First-principles data

Task: estimate the r²SCAN, for the best-conducting or the mean polarisation result for MgSn₂S₄ in #227.
Answer: lowest plasmon excitation energy (polarization-averaged or polarized along the best-conducting direction) 1.19 eV